DFT results

Compound	System	Functional	Remark	Result
Bi ad-cluster of 2 atoms on Cu(111)	most stable horizontal arrangement	r2SCAN+rVV10	-	shortest Bi-Bi distance within the cluster 3.11 Å; shortest distance to a surface Cu atom 2.63 Å; net Bader charge on the cluster 0.25 e; net Hirshfeld spin moment on the cluster 0.0 μB; adhesion energy against the free cluster frozen in this shape (positive if bound) 4.57 eV
a 3-atom Bi cluster on bare tetragonal W2N(001), of the β-Mo2N type	lowest heaped or upright form	DFT-PBEsol	the surface is metastable, as it has a lower form	shortest Bi-Bi distance within the cluster 2.91 Å; shortest distance to a surface N atom 2.82 Å; net Bader charge on the cluster -0.18 e; net Hirshfeld spin moment on the cluster 0.5 μB; adhesion energy against the free cluster frozen in this shape (positive if bound) 3.90 eV
a 2-atom Bi cluster on bare α-Al2O3(0001)	lowest flat-lying form	r2SCAN+rVV10	the flat form isn't level	shortest Bi-Bi distance within the cluster 2.76 Å; shortest distance to a surface O atom 2.32 Å; net Bader charge on the cluster 0.04 e; net Hirshfeld spin moment on the cluster 0.0 μB; adhesion energy against the free cluster frozen in this shape (positive if bound) 1.43 eV
Bi_6/ML-MoS2 (ML = monolayer)	lowest-energy 3D or upright configuration	r2SCAN+rVV10	-	shortest Bi-Bi distance within the cluster 3.01 Å; shortest distance to a surface S atom 3.60 Å; net Bader charge on the cluster 0.29 e; net Hirshfeld spin moment on the cluster 0.0 μB; adhesion energy against the free cluster frozen in this shape (positive if bound) 1.06 eV
4-atom Bi cluster on H-passivated Si(111) with one H per surface Si atom	lowest-energy 3D or upright configuration	r2SCAN+rVV10	-	shortest Bi-Bi distance within the cluster 2.98 Å; shortest distance to a surface H atom 3.15 Å; net Bader charge on the cluster 0.08 e; net Hirshfeld spin moment on the cluster 0.0 μB; adhesion energy against the free cluster frozen in this shape (positive if bound) 0.43 eV
bismuth cluster (n = 2) on a bare monoclinic-phase HfO2(-111) substrate	most stable horizontal arrangement	r2SCAN+rVV10	-	shortest Bi-Bi distance within the cluster 2.75 Å; shortest distance to a surface O atom 2.23 Å; net Bader charge on the cluster 0.14 e; net Hirshfeld spin moment on the cluster 0.0 μB; adhesion energy against the free cluster frozen in this shape (positive if bound) 1.41 eV
Bi ad-cluster of 4 atoms on Ta(110)	most stable horizontal arrangement	r2SCAN+rVV10	-	shortest Bi-Bi distance within the cluster 3.23 Å; shortest distance to a surface Ta atom 2.86 Å; net Bader charge on the cluster -1.50 e; net Hirshfeld spin moment on the cluster 0.0 μB; adhesion energy against the free cluster frozen in this shape (positive if bound) 12.98 eV
Bi_4 cluster on the clean distorted cubic TaN(100) surface	most stable horizontal arrangement	DFT-PBEsol	a soft, vacancy-free slab, unlike the real crystal	shortest Bi-Bi distance within the cluster 3.06 Å; shortest distance to a surface Ta atom 2.97 Å; net Bader charge on the cluster -0.69 e; net Hirshfeld spin moment on the cluster 0.0 μB; adhesion energy against the free cluster frozen in this shape (positive if bound) 6.03 eV